## Ag2Al2TeS3 (space group C2)
the study of doping limits (r²SCAN, against HSE06's band edges) results
n-type doping limit below the conduction-band bottom: 0.96 eV
p-type doping limit above the valence-band top: 0.29 eV
higher doping limit: 0.96 eV

## CuScTe₂ (space group #12)
the study of doping limits (r²SCAN+rVV10, against HSE06's band edges) results
n-type doping limit below the conduction-band bottom: 0.72 eV
p-type doping limit above the valence-band top: -0.55 eV

## double perovskite Sr₂ZnMoO₆ (space group #87)
the study of doping limits (r²SCAN, against HSE06's band edges) results
n-type doping limit below the conduction-band bottom: -0.23 eV
p-type doping limit above the valence-band top: 1.82 eV
lower doping limit: -0.23 eV

## Cu₂CdSiTeS₃ (space group #8)
the study of doping limits (r²SCAN, against HSE06's band edges) results
n-type doping limit below the conduction-band bottom: 0.81 eV
p-type doping limit above the valence-band top: -0.07 eV